Crystal & Symmetry & Theory & Remark & Highest LO frequency of the IR-active modes [cm⁻¹] \\
\hline
ZnIn2Te3Se & P1 & r2SCAN and r2SCAN+rVV10 & - & 213 \\
SrPdF$_{4}$ (strontium palladium fluoride) & I4/mcm & DFT (r2SCAN) & - & 561 \\
Ba$_{2}$(H$_{2}$PO$_{3}$)$_{2}$(C$_{2}$O$_{4}$) & C2/c & r2SCAN and r2SCAN+rVV10 & - & 2960 \\
TlDyTe$_{2}$ (thallium dysprosium telluride) & R$\bar{3}$m & r2SCAN and r2SCAN+rVV10 & - & 161 \\
RbCr(C$_{2}$O$_{4}$)$_{2}$·2H$_{2}$O & C2/m & r2SCAN+U and HSE06 & - & 3304 \\
ZnGeAsP & I212121 & DFT (r2SCAN) & - & 370 \\
pyrite-type zinc diselenide & Pa$\bar{3}$ & DFT (r2SCAN) & - & 183 \\
Sn$_{3}$BrF$_{5}$ & P2$_{1}$/c & DFT (r2SCAN) & - & 477 \\
AuSbTe & C2/c & r2SCAN and r2SCAN+rVV10 & - & 167 \\
YAlIrO6 & P-31c & r2SCAN and HSE06 & - & 758 \\
CaAgSb & Pnma & DFT (r2SCAN) & - & 211 \\
alpha-calcium tetrahydroborate & Fddd & DFT (r2SCAN) & has imaginary modes & 2482 \\